crystal; symmetry; functional; remark; energy of mixing from Cu2ZnHfSe4 and Cu2ZnTiSe4 in the I-4 structure [meV/atom]
Cu4Zn2HfTiSe8; C2; revTPSS; doubtful: it includes the strain energy of another functional's geometry; 0.216